Crystal	Space group	Theory	Other spins edge below the valence band top [eV]	Other spins edge above the conduction band bottom [eV]
Eu₂(CN₂)F₂	P3̄m1, #164	DFT (r2SCAN)	3.80	0.15
MoHC₂O₃Cl₆	P1̄, #2	r²SCAN+U+rVV10	0.55	0.10